DFT results

r²SCAN gives Mg6Rh5Ga [Immm] an electrons per atom (filled shells, Rh 4d) of 8.9, a band centre from the Fermi level (filled shells, Rh 4d) of -1.98 eV, an electrons per atom (filled shells, Ga 4s) of 1.5, a band centre from the Fermi level (filled shells, Ga 4s) of -6.84 eV, an electrons per atom (filled shells, Ga 4p) of 2.9 and a band centre from the Fermi level (filled shells, Ga 4p) of -3.10 eV. r²SCAN gives Pu(BH4)2 [No. 166] a states at Fermi level with spin-orbit coupling of 0.12 per eV per atom. r²SCAN gives MgIr2Si [No. 225] a mean Bader charge (Mg) of 1.63 e, a mean Bader charge (Ir) of -1.33 e and a mean Bader charge (Si) of 1.03 e. r²SCAN predicts that GdPd2Si [Pnma] has a formation energy of -0.96 eV/atom. r²SCAN predicts that Cs4TlNp3O12 [No. 229] has an electron density of states mass of 19 m_e, an effective density of conduction states at 300 K of 2.2e+21 per cm³, a distance to the next conduction band of its spin of 0.42 eV, a hole density of states mass of 23 m_e, an effective density of valence states at 300 K of 2.7e+21 per cm³ and a distance to the next valence band of its spin of 0.31 eV. r²SCAN gives Sc3Cu4Si4 [No. 71] a permittivity at 633 nm (ε1) of 8.7 and a permittivity at 633 nm (ε2) of 21. r²SCAN predicts that Ti5Rh [No. 123] has a shear modulus of 56.9 GPa, a Young's modulus of 149 GPa, a Poisson ratio of 0.31, a density of 5.77 g/cm³, a hydrostatic bulk modulus of 128 GPa and a universal anisotropy index of 0.83. r²SCAN gives V7Ga3 [No. 12] a formation energy of -0.26 eV/atom. r²SCAN predicts that Mg2Au2Ga [P4/mbm] has a formation energy of -0.43 eV/atom. r²SCAN predicts that Ni12Pt3Zn [No. 123] has an electrons per atom (filled shells, Ni 3d) of 8.8, a band centre from the Fermi level (filled shells, Ni 3d) of -2.14 eV, an electrons per atom (filled shells, Pt 5d) of 9.1, a band centre from the Fermi level (filled shells, Pt 5d) of -4.04 eV, an electrons per atom (filled shells, Zn 3d) of 10 and a band centre from the Fermi level (filled shells, Zn 3d) of -7.37 eV. r²SCAN predicts that TaPt6In [No. 123] has a nearest neighbours (Pt–Pt) of 2.76 Å, a nearest neighbours (Ta–Pt) of 2.76 Å and a nearest neighbours (Pt–In) of 2.82 Å. r²SCAN gives Ba3Sn13 [No. 38] a states at the Fermi level of 0.47 per eV per atom. r²SCAN gives SrIr4Ge6 [No. 121] a reflectance (450 nm) of 48 %, a reflectance (550 nm) of 46 %, a reflectance (633 nm) of 44 % and a reflectance (650 nm) of 43 %. r²SCAN predicts that La2Pd12Sb7 [No. 147] has a mean Bader charge (La) of 1.60 e, a mean Bader charge (Pd) of -0.40 e and a mean Bader charge (Sb) of 0.23 e. r²SCAN predicts that Ba2CaPt2 [No. 127] has an electrons per atom (filled shells, Ba 5p) of 6.0, a band centre from the Fermi level (filled shells, Ba 5p) of -13.62 eV, an electrons per atom (filled shells, Pt 5d) of 9.5 and a band centre from the Fermi level (filled shells, Pt 5d) of -2.53 eV. r2SCAN + SOC gives Ba3B2Se6 [No. 12] a valence spin splitting of 0.00 meV, a valence spin splitting coefficient α of 0.00 eV Å, a conduction spin splitting of 0.00 meV and a conduction spin splitting coefficient α of 0.00 eV Å. r2SCAN+rVV10 predicts that MgGaAlTe2Se2 [P1] has a hole mass (at 23° from [1−11]) of 0.48 m_e, a hole mass (at 21° from the normal to the bc plane) of 2.1 m_e and a hole mass (at 18° from [011]) of 3.0 m_e. r2SCAN+rVV10 predicts that Tl3As2Br9 [No. 8] has an electron effective mass of 0.36 m_e. r2SCAN+rVV10 gives RbSnS4 [No. 14] a volume of 27.9 Å³/atom. r²SCAN predicts that SrPt4Ge2 [No. 136] has a formation energy of -0.70 eV/atom. r²SCAN gives Eu [No. 67] a colour CIELAB (L*) of 81, a colour CIELAB (a*) of -3, a colour CIELAB (b*) of 7 and a colour CIELAB (C*) of 7. r²SCAN predicts that Cu7Ag2 [I4/mmm] has a reflectance (450 nm) of 63 %, a reflectance (550 nm) of 69 %, a reflectance (633 nm) of 77 % and a reflectance (650 nm) of 79 %. r²SCAN predicts that CaMnFeC2 [No. 119] has a states at the Fermi level of 0.44 per eV per atom. r²SCAN gives RbTl(BH4)2 [No. 166] a mean Bader charge (Rb) of 0.86 e, a mean Bader charge (Tl) of 0.76 e, a mean Bader charge (B) of 1.79 e and a mean Bader charge (H) of -0.65 e.